Computed values

Calculations on the reaction O-Ti(OEt)3* + H → O-Ti(OEt)2* + EtOH (ligand's removal by a hydrogen atom; following O-H* + Ti(OEt)4 → O-Ti(OEt)3* + EtOH; the grafted Ti is bonded to one O of the surface) on α-cristobalite SiO2(101) with 4.9 single silanols per nm² (1.63 nm² cell) with r2SCAN+rVV10 (remark: not checked against measurements) yield a ΔE‡ relative to the adsorbed reactants of 0.19 eV, an energy of the transition state with respect to the infinitely separated reactants of 0.09 eV, a reverse barrier from the adsorbed products of 1.00 eV and an effective barrier with desorption included (largest climb from any state to a later one along the reaction path) of 0.73 eV.
Calculations on the reaction In(CH3)2* → InCH3* + CH3* (decomposition of an adsorbed fragment; the group's CH3 moves to a surface Ge atom that is three or more bonds from its site, and its In atom bonds to a surface Ge atom that is two bonds from its site) at the two atoms of one dimer (Ge-In(CH3)2 and Ge-CH3) on clean Ge(001)-(2×1) apart from the reaction site (2.56 nm² cell) with RPBE//r2SCAN+rVV10 (remark: r2SCAN+rVV10 missed its lab check on barriers; the reference surface relaxed to a lower form) yield an activation energy of 0.83 eV and a barrier for the reverse reaction of 1.35 eV.